Computed values

Q: What does DFT-r2SCAN give for the (101) surface of Zn6Sn3P8 [P-4m2]?
A: The surface formation energy is 0.68 J/m2.

Task: estimate the r2SCAN+rVV10 result for a (101)-oriented orthorhombic CsBaAsSe4 surface [Pnma, No. 62].
Answer: surface formation energy 0.33 J/m2

Task: estimate the r2SCAN+rVV10 result for a (01-12)-oriented rhombohedral AlBPN surface [R3m, No. 160].
Answer: surface formation energy 1.99 J/m2

Task: estimate the r2SCAN+rVV10 result for the (11-1) surface of Cs3TaSb8 [C2].
Answer: surface formation energy 0.17 J/m2

Q: What does DFT-r2SCAN give for a (100)-oriented orthorhombic HfZrAl5Si surface [Pmma, No. 51]?
A: The surface formation energy is 1.55 J/m2.

Q: What does DFT-PBEsol give for the (111) surface of Ra8Hg4Sn3Bi [Pm-3m]?
A: The surface formation energy is 0.43 J/m2.

Task: estimate the r2SCAN+rVV10 result for a (201)-oriented tetragonal Mo2Tc surface [P42/mmc, No. 131].
Answer: surface formation energy 3.49 J/m2

Task: estimate the r2SCAN+rVV10 result for a (111)-oriented tetragonal Ag2CuSbTe4 surface [I-42m, No. 121].
Answer: surface formation energy 0.38 J/m2

Task: estimate the DFT-r2SCAN result for the (30-1) surface of LiCo3Ni4Si14 [C2/m] (no spin).
Answer: surface formation energy 1.42 J/m2

Q: What does r2SCAN+rVV10 give for the (100) surface of InAl4N5 [P21]?
A: The surface formation energy is 2.34 J/m2.

Q: What does DFT-r2SCAN give for a (211)-oriented tetragonal V2FeB2 surface [P4/mbm, No. 127]?
A: The surface formation energy is 3.47 J/m2.

Task: estimate the DFT-r2SCAN result for a (20-23)-oriented hexagonal Rb2KAg9Au6 surface [P6/mmm, No. 191].
Answer: surface formation energy 0.68 J/m2